* Al2Ca3Ge3O12 garnet: DFT-r2SCAN CB to CB+1 separation ΔE at the CBM k-point 1.96 eV, closest approach in energy of the top valence band to the next lower band around the VBM 0.00 eV, mh* along the lightest direction 7.48 m_e, highest hole effective mass in any crystal direction 7.48 m_e, energy separation between the VBM and the opposite-spin valence band edge 0.00 eV, vertical energy spacing from the valence band edge to the next band below 0.00 eV